Calculated properties

zinc-blende gallium monoarsenide, Ti_Ga, q = 0, S = 1/2, near-D2d symmetry; DD-PBE0 on HSE06 geometries; net spin magnetization summed over all As sites -0.01 electrons; net spin magnetization summed over all Ga sites 0.06 electrons; net spin magnetization summed over all Ti sites 0.94 electrons